ordered Si0.5Ge0.25Sn0.25 (P-4m2, tetragonal) (biaxial ε∥ = -2%, (001) plane) was studied in PET-MAD-S 1.6 (machine-learned potential), where its strain-induced change in total energy equals 6.703 meV atom⁻¹ and its mean in-plane stress σ∥ (positive = tensile) equals -2.261 GPa.